First-principles data

HSE06 run on MoNb11 (010) (space group #65), 13.8 Å thick film finished: vacuum work function = 4.7 eV
vdW-DF-cx run on TiZnBaSe4 (space group #125) finished: theoretical band gap Eg = 1.8 eV
r²SCAN+rVV10 run on MnCuCs2Cl6 (100) (space group #139), 3.6 Å thick film finished: magnetization M = 0.4 μ_B/atom
HSE06 run on Zn3Ni7 (space group #12) finished: magnetization M = 0.3 μ_B/atom
LDA run on Al9Nb2Ta (space group #12) (remark: doubtful: it includes the strain energy of another functional's geometry) finished: E_f = -0.4 eV atom⁻¹
sX-LDA run on CuH3NCl (space group I213), neutral N vacancy, 48-atom cell finished: theoretical widest gap in the density of states around EF = 1.541 eV, theoretical E_LUMO − E_HOMO = 1.111 eV, net spin magnetisation per cell = 1 μB, maximum atom-resolved spin moment = 0.534 μB
r2SCAN run on Ir6CrTi (space group #187) (remark: doubtful: a missing or small moment may come from starting with too little spin, or none) finished: D(E) averaged from about 0.4 eV below to about 0.4 eV above EF = 0.563 states/eV per atom
r2SCAN run on zinc-blende ZnS (space group F-43m), Mg substituting for Zn, 1 in 16 finished: lattice parameter a = 5.406 Å, average of the 4 shortest interatomic distances from the doping site = 2.421 Å, ΔV/V (per-atom volumes) = 0.958 %